Calculated properties

We ran r2SCAN on tetragonal Y8Ir6CuAu (I4/mmm) and found that its E_f is -0.85 eV per atom.
We ran BEEF-vdW on neutral O in an interstitial position in tetragonal NbPt (P4/mmm) (32-atom cell, Nb-rich growth conditions) (remark: doubtful: it includes the strain energy of another functional's geometry) and found that its defect formation energy is -1.18 eV.
We ran r²SCAN+D3(BJ) on monoclinic ordered Cd0.25Zn0.75Se0.5Te0.5 (Cm) and found that its electron band mass is 0.13 mₑ.
We ran MACE-MPA-0 (machine-learned potential) on monoclinic ScLaSe3 (P2_1/m) and found that its average volume per atom is 27.8 A^3/atom.
When trigonal TiSi3C4 (P3m1) is calculated with r²SCAN+D3(BJ), the theoretical largest gap near EF is 1.052 eV and the theoretical energy separation between the highest filled and lowest empty states is 1.052 eV.
We ran PBEsol on orthorhombic BaCu2HfSe4 (I222) and found that its E_f is -0.96 eV per atom.
When a substitutional Na impurity at the Mg site in wurtzite MgSe (substitution level 1/18) is calculated with PBEsol, the energy of substitution is 2.28 eV.
When LaCoBC (P4/nmm) is calculated with r2SCAN (remark: doubtful: it includes the strain energy of another functional's geometry), the E_f is -0.24 eV per atom.
We ran HISS on tetragonal Ca2NiAgC (P4/mmm) and found that its incompressibility is 69 GPa.
When a (10-10)-oriented rhombohedral Sc4PtNi2Au surface (R-3m) (6.6 Å thick film) is calculated with HSE03, the theoretical bandgap is 0.00 eV.
We ran r2SCAN on a substitutional Al impurity at the Zn site (3-fold site) in monoclinic Y2Zn5Si (P2_1/m) (substitution level 1/20) and found that its density of states within about 0.4 eV of the Fermi energy is 0.308 states/eV per atom.
When a substitutional Ge impurity at the Al site (site 2 of 5) in monoclinic Ti2NbAl9 (C2/m) (substitution level 1/27) is calculated with r2SCAN, the energy of substitution is 0.13 eV.
We ran r2SCAN on a slab cut parallel to the (001) plane of ordered Ta0.8Nb0.2C (~9 Å thick, outermost Ta replaced by Hf) and found that its density of states within about 0.2 eV of the Fermi energy is 0.175 states/eV per atom.
We ran PBEsol on neutral H in an interstitial position in tetragonal Ta8W (I4/mmm) (27-atom cell, W-rich growth conditions) and found that its defect formation energy is -0.49 eV.
When Cr substituting for Cu in Cu3N (Pm-3m) (1 in 24) is calculated with PBEsol (remark: doubtful: the moment doesn't fit the electron count, so bands are partly filled on this k-mesh), the net μ_spin per cell is 3.936 μ_B and the largest local magnetic moment (spin contribution) is 2.665 μ_B.
We ran PBEsol on a neutral vacancy on the Pt sublattice (3-fold site) in monoclinic Ca3Pt4Si2 (C2/m) (cell size N_atoms = 27) and found that its density of states within about 0.4 eV of the Fermi energy is 0.488 states/eV per atom.
When neutral Ti on the Ca site in cubic Ca6TiO8 (Fm-3m) (cell size N_atoms = 30) is calculated with HSE06, the theoretical energy separation between the highest filled and lowest empty states is 0.824 eV, the net μ_spin per cell is 2 μ_B and the largest local magnetic moment (spin contribution) is 0.919 μ_B.
We ran PBEsol on hexagonal Nb4AlC2As (P-6m2) and found that its density of states within about 0.4 eV of the Fermi energy is 0.370 states/eV per atom.
When Sc5SiS5 (C2/m) is calculated with r2SCAN, the density of states within about 0.4 eV of the Fermi energy is 0.218 states/eV per atom.
When a slab cut parallel to the (100) plane of SrPd2InSn (thickness ≈ 9 Å, indices referred to the ordered cell, Pb substituted for the outermost Sn) is calculated with HSE06, the work function φ is 3.65 eV.
We ran HSE06 on orthorhombic FeSc2Ge2 (Immm) and found that its density of states within about 0.4 eV of the Fermi energy is 0.396 states/eV per atom, its spin polarisation near the Fermi level is 22.81 % and its largest local magnetic moment (spin contribution) is 2.784 μ_B.
When Ni substituting for Cu (site 3 of 3) in Cu3Ga3Se2Te4 (C2) (8.33% Ni) is calculated with HSE06, the unit-cell parameter a is 35.55 Å, the length of lattice vector b is 5.953 Å, the c-axis lattice parameter is 5.919 Å, the average of the 4 shortest interatomic distances from the doping site is 2.547 Å and the lattice volume change on a per-atom basis is -0.025 %.
When a substitutional S impurity at the O site (next to 2 Nb and 1 V) in monoclinic VNbO4 (P2/c) (substitution level 1/16) is calculated with PBEsol, the energy of substitution is 3.97 eV.
When a (1 0 1)-oriented tetragonal Ca3W2N6 surface (I4/mmm) (7.6 Å thick film) is calculated with HISS+SOC (remark: doubtful: this k-mesh is coarse for a metal), the electron affinity χ is 3.03 eV.
When a (0 1 0)-oriented monoclinic Ga2AlBAs4 surface (Cm) (3.8 Å thick film) is calculated with LDA, the ionization potential (IP) is 5.46 eV.
We ran r2SCAN on a substitutional C impurity at the P site in hexagonal Ti2PBi (P6_3/mmc) (substitution level 1/8) and found that its energy of substitution is 1.41 eV.
We ran r²SCAN+D3(BJ) on GaAl3As3Bi (R3m) and found that its average volume per atom is 24.6 A^3/atom.
We ran LDA on monoclinic ordered Li3Ba2Ta0.5Nb0.5N4 (C2) (remark: doubtful: it includes the strain energy of another functional's geometry) and found that its E_f is -1.31 eV per atom.
When a substitutional Sb impurity at the Te site in monoclinic Hg3STe2 (C2) (substitution level 1/8) is calculated with HSE06 (remark: doubtful: it includes the strain energy of another functional's geometry), the energy of substitution is 1.24 eV.
When a substitutional Sn impurity at the Ga site in tetragonal MnGaGe (P4/nmm) (substitution level 1/8) is calculated with PBEsol (remark: doubtful), the net μ_spin per cell is 12.28 μ_B.
When a substitutional Zn impurity at the Mg site in tetragonal BaCaMgAu2 (I-4m2) (substitution level 1/5) is calculated with vdW-DF2, the density of states within about 0.4 eV of the Fermi energy is 0.617 states/eV per atom.
When the (100) surface of InAlPAs (Pmn21) (4.1 Å film) is calculated with r2SCAN, the ionization potential (IP) is 5.83 eV.